{"formula": "clean NiSi(010) slab (Miller indices referred to the Pnma cell with b shortest)", "case": "surface Ni atom (bonded to H and 5 Si, and to Si of the adsorbate; 0.2 Å above the adsorbate-free surface's top heavy atom) beside reacted SiH4 (split into SiH3 (on Ni and Si) and H (on Si)), θ = 0.89 nm⁻²", "xc": "PBEsol ΔSCF on r²SCAN+rVV10 geometries", "remark": "its lab check passed, but had no case like this; the thin slab distorts; the surface is metastable, as it has a lower form; its calibration, in a metal, may not carry over; other products may be lower", "core-level Ni 2p3/2 binding energy (from the Fermi level, calibrated to one measured line) [eV]": 853.16}
{"formula": "Hacac* → acac* + H* on the Mo(110) surface", "case": "Hacac: acetylacetone (enol), acac: acetylacetonate", "xc": "rev-vdW-DF2", "remark": "this method missed its lab check", "activation barrier from the adsorbed reactant [eV]": 0.58, "energy of the transition state relative to the gas-phase reactant [eV]": -1.98}
{"formula": "O–Tc pair (neutral atoms, isolated)", "case": "lowest-energy electronic solution found", "xc": "scalar-relativistic r²SCAN", "highest occupied orbital energy (1 Å apart) [eV]": -3.61, "highest occupied orbital energy (1.1 Å apart) [eV]": -3.74, "highest occupied orbital energy (1.2 Å apart) [eV]": -3.72, "highest occupied orbital energy (1.3 Å apart) [eV]": -3.79, "highest occupied orbital energy (1.4 Å apart) [eV]": -4.11, "highest occupied orbital energy (1.5 Å apart) [eV]": -4.60}
{"formula": "a-Ta2O5 (4.7 OH/nm²)", "case": "reaction C3H9Si* + H2O → C3H10OSi + H* at a full inhibitor layer of (dimethylamino)trimethylsilane (bound by SiMe3(NMe2) + H* → SiC3H9* + C2H7N; 3.9 per nm²), 1.27 nm² surface unit cell", "xc": "r²SCAN+rVV10", "remark": "one patch of a glass that a learned potential made; the slab has a lower form", "Si-O distance at the transition state (a bond that the reaction forms) [Å]": 1.83, "H-O distance at the transition state (a bond that the reaction forms) [Å]": 1.94, "O-H distance at the transition state (a bond that the reaction breaks) [Å]": 0.97, "Si-O distance at the transition state (a bond that the reaction breaks) [Å]": 2.20, "lower bound on the transition state's imaginary frequency [cm-1]": 142}
{"formula": "an isolated pair of neutral K and Cd atoms", "case": "lowest electronic state found, classical scattering by the repulsive part of the potential, K striking Cd at rest, by laboratory energy", "xc": "scalar-relativistic r²SCAN", "remark": "not checked against measurements", "nuclear stopping cross section (at 135 eV) [eV Å²]": 223, "nuclear stopping cross section (at 404 eV) [eV Å²]": 396, "nuclear stopping cross section (at 1348 eV) [eV Å²]": 705, "nuclear stopping cross section (at 4043 eV) [eV Å²]": 1050}
{"formula": "butanal adsorbed on β-Si3N4(0001) with 6.0 NH2 and 6.0 NH per nm²", "case": "not dissociated, surface concentration 0.67E14 cm-2", "xc": "r²SCAN+rVV10", "remark": "not checked against measurements; at best metastable, as a reacted form is lower in r2SCAN+rVV10", "adsorption energy (negative if bound) [eV]": -0.52}
{"formula": "the reaction CH3CCH* → CH3CC* + H* on Mo/N-terminated β-Mo2N(001)", "xc": "harmonic transition-state theory on optB88-vdW//rev-vdW-DF2", "remark": "the same calculation in rev-vdW-DF2 missed its lab check on barriers", "log10 of the forward rate constant in s⁻¹ (200 °C)": 9.8, "log10 of the forward rate constant in s⁻¹ (300 °C)": 10.5, "log10 of the forward rate constant in s⁻¹ (400 °C)": 11.0, "log10 of the backward rate constant in s⁻¹ (300 °C, per site at unit coverages)": 8.2, "log10 of the reaction probability per collision from the gas (300 °C)": 0.0}
{"formula": "equilibrium in water between reactants [Sb(OH)4]⁻ + C2H4O2 and products [Sb(C2H3O2)(OH)3]⁻ + H2O", "case": "ligand, in any protonation state: acetate", "xc": "ωB97M-V/SMD//B3LYP-D4 with no outer waters", "remark": "not checked against measurements, and ωB97M-V/SMD's mean absolute error on binding constants is 8.1 log units", "log10 of the equilibrium constant at 25 °C": 7.6, "standard Gibbs energy of reaction at 25 °C [kJ/mol]": -43.6}
{"formula": "tetragonal Al1 N2 Ti1", "sg": "I41/amd", "case": "point defect Mo_Al, ordered alloy", "xc": "DFT (r2SCAN)", "remark": "not checked against measurements", "solution energy (against bulk Mo and bulk Al) [eV]": 1.18}
{"formula": "surface reaction CH3C(CH2)(CH3)N_ads → CH3C(CH3)N_ads + CH2_ads on Al3Ta(110), Al termination", "xc": "harmonic transition-state theory on rev-vdW-DF2", "remark": "this method missed its lab check on barriers", "log10 of the forward rate constant in s⁻¹ (200 °C)": 3.7, "log10 of the forward rate constant in s⁻¹ (300 °C)": 5.4, "log10 of the forward rate constant in s⁻¹ (400 °C)": 6.6, "log10 of the backward rate constant in s⁻¹ (300 °C, per site at unit coverages)": 3.7}
{"formula": "Mg single atom on divacancy-defective freestanding h-BN monolayer", "xc": "r²SCAN+rVV10", "remark": "this method missed its lab check", "binding energy (at its deepest site, against the free atom, positive if bound) [eV]": 5.81, "energy relative to the free atom (at the transition state for passing through) [eV]": -5.62, "energy relative to bulk Mg (at its deepest site) [eV]": -4.00, "energy relative to bulk Mg (at the transition state for passing through) [eV]": -3.81, "energy relative to an adatom on the pristine sheet (at its deepest site) [eV]": -5.67, "energy relative to an adatom on the pristine sheet (at the transition state for passing through) [eV]": -5.48}
{"formula": "amorphous SiO2 with 4.1 OH per nm²", "case": "band of the O-H stretch of OH bonded to Si (2 modes per cell) at the reacting site before the step O-H* + HfCl4 → O-HfCl3* + HCl, 1.5 nm² cell", "xc": "rev-vdW-DF2", "remark": "such values missed their lab check in r2SCAN+rVV10; one small patch, and a learned potential made the glass", "harmonic wavenumber (intensity-weighted mean) [cm-1]": 3717}
{"formula": "reaction [Zr(OH)4(H2O)2] + C2H2O4 ⇌ [Zr(C2O4)(OH)2(H2O)3] + H2O in aqueous solution", "case": "ligand, in any protonation state: oxalate", "xc": "PBE0-D3(BJ)/SMD//B3LYP-D4 with 12 explicit outer waters", "remark": "not checked against measurements, and ωB97M-V/SMD's mean absolute error on binding constants is 1.8 log units", "log10 of the equilibrium constant at 25 °C": 14.1}
{"formula": "hydroxylated m-ZrO2(-111) surface at a bridging OH coverage of 4.5 nm⁻²", "case": "band of the bend of OH bonded to two Zr (the higher in wavenumber of 2 such; 4 modes per cell) at the reacting site before the step O-H* + MoO2Cl2 → O-MoO2Cl* + HCl, 1.3 nm² supercell", "xc": "rev-vdW-DF2", "remark": "not checked against measurements", "infrared intensity (per cell, field normal to the surface) [km/mol]": 34}
{"formula": "4H-SiC", "sg": "P63mc", "case": "(V_Si + O_C) complex, hexagonal C site plus cubic (k) Si site, M(q = -1) = 1 μ_B, M(q = -2) = 0 μ_B", "xc": "HISS + one-dimensional multiphonon theory with HSE06 coupling", "remark": "such values missed their lab check badly, and real capture can be far faster", "direct multiphonon capture cross-section at 300 K (electron capture at charge -1) [cm²]": 2e-19}
{"formula": "polar orthorhombic (Pca21) HfO2 with Sm on 6.25% of the cation sites and compensating vacancies on 1.56% of the O sites", "case": "stress-free, one quasi-random Hf30Sm2O63 cell, uniform polarization reversal with oxygen crossing the cation planes, through Pbcm", "xc": "r²SCAN+rVV10", "remark": "this method missed its lab check; real films switch at far lower fields", "intrinsic coercive field from the path's steepest slope (forward) [MV/cm]": 18.2, "intrinsic coercive field from the path's steepest slope (backward) [MV/cm]": 17.9}
{"formula": "monoclinic Al7 N8 Sc1", "sg": "Cm", "case": "point defect Ta_i, ordered alloy", "xc": "G0W0 from r²SCAN + r²SCAN relaxation energies", "remark": "a lower state may be missing; spin-orbit coupling matters here, and is left out; less sure for a partly filled d or f shell; an unsure finite-size correction; the host's gap may be too narrow; not converged with the cell's size; not checked against measurements", "transition level above valence band (+5/+4) [eV]": 1.57}
{"formula": "GaN", "sg": "P63mc", "case": "P on N's site at the threading edge (a-type) dislocation, Burgers vector 1/3⟨11-20⟩, line along [0001], glide plane (1-100), core structure: 5/7 ring, one defect per 10.4 Å of line", "xc": "DFT (r2SCAN)", "remark": "not checked against measurements", "transition level above the bulk valence band (+1/0, at the core) [eV]": 1.20}
{"formula": "orthorhombic Hf1 Si2", "sg": "Cmcm", "case": "point defect Cl_i", "xc": "RPBE", "remark": "not checked against measurements; a host atom left its site as it relaxed", "formation energy relative to that of Cl's most stable site (extreme Hf-rich limit, where a native defect costs no energy) [eV]": 3.36, "formation energy relative to that of Cl's most stable site (extreme Si-rich limit, where a native defect costs no energy) [eV]": 2.51, "formation energy relative to that of Cl's most stable site (chemical potentials midway between their two extremes) [eV]": 2.94}
{"formula": "gas-phase reaction GaHMe2 → GaHMe + Me", "xc": "PBE0-D3(BJ)", "remark": "not checked against measurements", "bond dissociation enthalpy at 298 K [kJ/mol]": 307.8, "reaction entropy at 298 K and 1 bar [J/(mol K)]": 154}
{"formula": "a-Al2O3 (7.2 OH/nm²)", "case": "reaction O-H* + MoOF4 → O-MoOF3* + HF at a full inhibitor layer of aniline (bound by aniline + OH* → C6H6N* + H2O; 4.5 per nm²), 1.11 nm² surface unit cell", "xc": "HSE06-D3(BJ)//r²SCAN+rVV10", "remark": "not checked against measurements; includes a rearrangement of the surface; one patch of a glass that a learned potential made; other bonds change too; the slab has a lower form", "reaction energy (from the separated reactants to the separated products) [eV]": -0.27}
{"formula": "I4/mmm Pt2Si(112) with 14.6 O atoms per nm², deposited at random and annealed", "case": "2-sample average, 137 Å² lateral cell", "xc": "DFT (r2SCAN)", "mean Pt-O bond length between added atoms and the substrate [Å]": 2.09, "mean Si-O bond length between added atoms and the substrate [Å]": 1.65}
{"formula": "amorphous HfO2", "case": "reaction Hf-O + H2 → Hf-H + H-O of one molecule with one Hf-O bond, at one 1.91 Å bond picked for a low product, with the attacked Hf bonded to 6 O, and the leaving O to 2 Hf at an angle of 140° to the bond", "xc": "transition-state theory on r²SCAN+rVV10", "remark": "not checked against measurements; a learned potential made the glass; other bonds change too; may be several orders of magnitude too high; the search is unsure in glasses with a metal; the attacked bond doesn't fully break; no tunnelling or back reaction", "log10 of the rate per bond in s⁻¹ (in equilibrium with the gas at 1 bar, 25 °C)": -23.4}
{"formula": "substitutional Ir on the Ti site in amorphous Ti38B25N37", "case": "average over sites", "xc": "PBEsol on r²SCAN geometries", "remark": "not checked against measurements; a learned potential made the glass", "substitution energy (against bulk Ir and bulk Ti) [eV]": 3.13}